Simulation summary

PET-MAD-S 1.6 (machine-learned potential) predicts that AgLa2Zn3Al4 in P-4m2, No. 115 has a C44 of 53.47 GPa, an isotropic Poisson ratio (VRH) of 0.288, a polycrystalline longitudinal sound velocity of 4.691 km/s, a polycrystalline shear wave velocity of 2.561 km/s and a Debye temperature (elastic) of 313.6 K. MACE-MPA-0 (machine-learned potential) gives Nb4VC2N3 in P-6m2, No. 187 a C44 of 102.5 GPa, an isotropic Poisson ratio (VRH) of 0.327, a polycrystalline longitudinal sound velocity of 8.506 km/s, a polycrystalline shear wave velocity of 4.316 km/s and a Debye temperature (elastic) of 651.2 K. PET-OMAD-S (machine-learned potential) predicts that kesterite-type Li2CuPS4 has a C44 of 29.62 GPa, an isotropic Poisson ratio (VRH) of 0.330, a polycrystalline longitudinal sound velocity of 5.127 km/s, a polycrystalline shear wave velocity of 2.585 km/s and a Debye temperature (elastic) of 327.9 K. PET-OMat-S (machine-learned potential) gives LuMgNO in P4/mmm, No. 123 a C44 of 128.9 GPa, an isotropic Poisson ratio (VRH) of 0.192, a polycrystalline longitudinal sound velocity of 6.394 km/s, a polycrystalline shear wave velocity of 3.949 km/s and a Debye temperature (elastic) of 565.9 K. MACE-MPA-0 (machine-learned potential) predicts that Ti4ZnInO2 in P-6m2, No. 187 has a C44 of 73.20 GPa, an isotropic Poisson ratio (VRH) of 0.334, a polycrystalline longitudinal sound velocity of 5.905 km/s, a polycrystalline shear wave velocity of 2.945 km/s and a Debye temperature (elastic) of 410.8 K. PET-OMat-S (machine-learned potential) predicts that Ti2MoGa in P4/mmm has a C44 of 53.75 GPa, an isotropic Poisson ratio (VRH) of 0.313, a polycrystalline longitudinal sound velocity of 5.578 km/s, a polycrystalline shear wave velocity of 2.912 km/s and a Debye temperature (elastic) of 385.4 K. SevenNet-l3i5 (machine-learned potential) gives Be3MgS2Se2 in R3m, No. 160 a C44 of 17.39 GPa, an isotropic Poisson ratio (VRH) of 0.335, a polycrystalline longitudinal sound velocity of 6.007 km/s, a polycrystalline shear wave velocity of 2.990 km/s and a Debye temperature (elastic) of 381.5 K. SevenNet-0 (machine-learned potential) gives Zr4Al in I4/m a C44 of 11.15 GPa, an isotropic Poisson ratio (VRH) of 0.447, a polycrystalline longitudinal sound velocity of 4.334 km/s, a polycrystalline shear wave velocity of 1.345 km/s and a Debye temperature (elastic) of 163.3 K. PET-OMAD-S (machine-learned potential) gives CaB2C2 in I4/mcm, No. 140 a C44 of 57.20 GPa, an isotropic Poisson ratio (VRH) of 0.213, a polycrystalline longitudinal sound velocity of 9.973 km/s, a polycrystalline shear wave velocity of 6.020 km/s and a Debye temperature (elastic) of 909.3 K. Tersoff (force field) gives Ge3Si7 in R3m, No. 160 a C44 of 47.82 GPa, an isotropic Poisson ratio (VRH) of 0.251, a Vickers hardness (empirical model) of 8.196 GPa, a polycrystalline longitudinal sound velocity of 7.014 km/s, a polycrystalline shear wave velocity of 4.047 km/s and a Debye temperature (elastic) of 486.7 K. PET-OMat-S (machine-learned potential) predicts that Mn3Co4Ge in I4/mmm has a C44 of 130.2 GPa, an isotropic Poisson ratio (VRH) of 0.304, a polycrystalline longitudinal sound velocity of 6.371 km/s, a polycrystalline shear wave velocity of 3.383 km/s and a Debye temperature (elastic) of 497.2 K. PET-MAD-S 1.6 (machine-learned potential) predicts that RbLiGeF6 in P312, No. 149 has a C44 of 15.92 GPa, an isotropic Poisson ratio (VRH) of 0.292, a polycrystalline longitudinal sound velocity of 3.916 km/s, a polycrystalline shear wave velocity of 2.122 km/s and a Debye temperature (elastic) of 283.5 K.